Calculated properties

When an O atom (bonded to 4 Zn; 2.63 Å from the defect) at interstitial H (charge -1; as a hydroxyl; nearest metals Zn at 2.2 Å, In at 2.5 Å, Zn at 2.5 Å, Zn at 2.6 Å and Zn at 2.7 Å) in amorphous In-Zn-O with In:Zn = 1:2 is calculated with DFT-r2SCAN (remark: not checked against measurements; a learned potential made the glass; it may ionize in a larger cell; metals trap two of the electrons, and in HSE06 such forms are almost never as stable as charge +1; includes a lasting rearrangement of the glass; without the cell's charged background, about 0.2 eV higher per unit of positive charge; with the core hole its sign may differ), the initial-state O 1s core-level shift (CLS) from the mean O binding energy in the defect-free film is -0.18 eV and the defect-induced initial-state shift in the O 1s binding energy of the same atom is -0.31 eV.
When atomic nitrogen adsorbed as a layer on Al/Ru-terminated RuAl(110) (surface cell area 1.01 nm²) is calculated with rev-vdW-DF2 (remark: the surface itself rearranges), the work function at an adsorbate density of 11.8 nm⁻² is 4.50 eV and the Bader net charge per adsorbed species (mean) at 11.8/nm² is -1.62 e.
When Ar_i migration in RhAl [Pm-3m, no. 221] is calculated with DFT-r2SCAN (remark: not checked against measurements; the small cell strains the interstitial, raising its energy; the small cell strains the saddle, raising its energy; a lower path may have been missed), the 3D migration energy barrier E_m without zero-point correction is 0.25 eV and the migration energy for three-dimensional diffusion including zero-point energy is 0.23 eV.
When CHCHNH2/NiAl(100) (Al-terminated) is calculated with rev-vdW-DF2 (remark: this method missed its lab check), the ΔE_f (vs. CH4(g), NH3(g), H2(g)) is 0.51 eV.
We ran HSE06 on r2SCAN geometries on an O atom (neighbours Ga at 1.83 Å (which has 4 O), Ga at 1.87 Å (4 O), In at 2.20 Å (6 O); 3.54 Å from the defect) at interstitial H (charge -1; as H on metal; nearest metals Zn at 1.6 Å, Zn at 1.8 Å, In at 2.6 Å, Ga at 3.1 Å and Ga at 3.4 Å) in amorphous 2:3:1 indium-gallium-zinc oxide (remark: such values missed their lab check; a learned potential made the glass; usually not the lowest form at this charge; includes a lasting rearrangement of the glass) and found that its ¹⁷O quadrupolar coupling constant C_Q is 4.25 MHz and its quadrupole asymmetry parameter η is 0.85.
We ran DFT-r2SCAN on a B–C defect pair (B_Si–C_Si) in β-Si3N4 (total magnetization (μB): 1 for q = 0, 0 for q = -1, metastable minimum for q = -1) (remark: the pair isn't bound at some charges) and found that its configuration-coordinate difference ΔQ between the q = 0 and q = -1 equilibrium geometries is 1.14 amu^½ Å and its max. atomic displacement, 0/-1 is 0.11 Å.
When a Mg–Sn defect pair (Mg_C–Sn_C) in diamond (C) (ground-state configuration in each charge state) is calculated with DFT-r2SCAN, the V_rel (q = -1, E_F = VBM) is 24.5 Å3, the relaxation volume for q = -1, E_F at the CBM is 23.7 Å3, the minimum dE_f/dε over defect orientations for biaxial tensile strain in the (001) plane, q = -1, E_F at the VBM is -1304 meV/%, the upper bound over defect orientations of the formation energy change per unit tensile biaxial strain in the (001) plane, charge -1, Fermi level at VBM is -1188 meV/%, the strain derivative of the defect formation energy for uniaxial stress along [110] (tensile strain positive), charge state -1, E_F at the VBM, minimum over defect orientations is -944 meV/% and the strain coefficient of the formation energy (tension positive) for uniaxial loading along [110] with free lateral relaxation, most positive over orientations, charge -1, Fermi level at E_V is -343 meV/%.
We ran transition-state theory on r2SCAN+rVV10 on the reaction Y-O + NH3 → Y-NH2 + H-O of one molecule with one Y-O bond in amorphous Y2O3 (at one 2.33 Å bond picked for a low product, with the attacked Y bonded to 7 O, and the leaving O to 4 Y at angles of 103°, 132° and 139° to the bond) (remark: not checked against measurements; a learned potential made the glass; other bonds change too; may be several orders of magnitude too high; the search is unsure in glasses with a metal; no tunnelling or back reaction) and found that its log10(k/s⁻¹) at 25 °C, with the molecule already next to the bond is 10.2.
We ran DFT-HSE06 on a Be-on-Hf substitution (Be_Hf) in zircon-type HfSiO4 (remark: a charge may not be stable; the host's gap may be too narrow) and found that its (3+/2+) defect level above the top of the valence band is 0.22 eV and its (3+/2+) defect level below the bottom of the conduction band is 7.03 eV.
When (10-10) cleavage through a layer of substitutional Mo on Ta sites in TaN [P-6m2, no. 187] (WC-type lattice, Mo density 2.95 nm⁻² or 1 in 4 primitive plane cells, charge-neutral cell, cut between atomic layers 1.70 Å apart, exposing N on one side and Ta on the other) is calculated with PBEsol on rescaled r2SCAN geometries (remark: not checked against measurements; may be of another magnetic state; the clean faces are a reconstruction, which may need heat to form), the change in relaxed work of separation per Mo atom (bulk-to-surface segregation energy, negative if embrittling) is 0.01 eV, the relative change in relaxed work of separation with respect to the pure crystal is 0.1 % and the relaxed W_sep (total for the two surfaces) is 4.20 J m⁻².
We ran DFT-r2SCAN on an O atom (bonded to 1 In and 3 Zn; 3.29 Å from the defect) at interstitial H (charge -1; as a hydroxyl; nearest metals In at 2.6 Å, In at 2.6 Å, In at 2.6 Å, Ga at 2.7 Å and Zn at 2.9 Å) in amorphous 5:1:6 indium-gallium-zinc oxide (remark: not checked against measurements; a learned potential made the glass; it may ionize in a larger cell; metals trap two of the electrons, and in HSE06 such forms are almost never as stable as charge +1; includes a lasting rearrangement of the glass; without the cell's charged background, about 0.2 eV higher per unit of positive charge; with the core hole its sign may differ) and found that its initial-state O 1s core-level shift (CLS) from the mean O binding energy in the defect-free film is 0.38 eV and its defect-induced initial-state shift in the O 1s binding energy of the same atom is 0.20 eV.
When Bi_Si at the 60° perfect dislocation in Si [Fd-3m, no. 227] (Burgers vector 1/2⟨110⟩, line along ⟨110⟩, glide plane (111), core structure: glide set, with a 5/7 ring and its core atoms paired along the line, one defect per 15.4 Å of line) is calculated with dielectric-dependent r2SCAN hybrid on r2SCAN geometries (remark: the same calculation in r2SCAN missed its lab check), the dislocation binding energy of the defect with charge +1, positive if attractive is 0.80 eV.
When O on As's site next to Si on As's site in zinc-blende GaAs [F-43m] (charge -1, spin 1/2, about C1 symmetry, nucleus: O with 3 Ga at 1.98 to 2.04 Å, part of the defect, 3.05 Å from the atom with the most spin) is calculated with r2SCAN on HSE06 geometries (remark: this charge is never the stable one; in a test radical the isotropic part was over 25% off the all-electron value), the isotropic ¹⁷O hyperfine constant A_iso is -120 MHz and the anisotropic ¹⁷O hyperfine coupling constant b (A∥ = a + 2b) is -6.66 MHz.
We ran PBEsol ΔSCF on r2SCAN geometries on a Si–vacancy defect pair (Si_Ga–Va_Ga) in cubic GaP (charge -2, atom: Si with 4 P at 2.22 to 2.30 Å, part of the defect) (remark: such values missed their lab check; one k-point can split like atoms by about 0.3 eV; the frozen core may make Si's shifts 10 to 20% too large) and found that its ΔE_B(Si 2p) relative to Si_Ga (q = +1) is -1.00 eV.
We ran transition-state theory on HSE06-D3(BJ)//r2SCAN+rVV10 on the reaction GeCl3* → GeCl2* + Cl* (decomposition of an adsorbed fragment; the group's Cl moves to a surface Ge atom that is two bonds from its site, and its Ge atom bonds to a surface Ge atom that is two bonds from its site) at the two atoms of one dimer (Ge-GeCl3 and Ge-Cl) on otherwise clean 1 ML Ge/Si(001)-(2×1) (2.36 nm² surface cell) (remark: r2SCAN+rVV10 missed its lab check on barriers; a state with two lone dangling bonds may have a lower, spin-polarized form; may be too high, as neighbouring dimers tilt alike at a saddle) and found that its log10[k(400 °C)/s⁻¹] is 7.7, its log10[k(600 °C)/s⁻¹] is 8.9, its log10[k(800 °C)/s⁻¹] is 9.7 and its log10[k(1000 °C)/s⁻¹] is 10.2.
We ran PW6B95-D3(BJ)//ωB97X-D3(BJ) on the gas-phase abstraction Ru(CH3)Cp(CO)2 + NH2 → Ru(CH2)Cp(CO)2 + NH3 (remark: the same calculation in ωB97M-V missed its lab check on activation energies) and found that its enthalpy of the doublet transition state relative to the separated reactants at 298 K is 8.9 kJ mol⁻¹.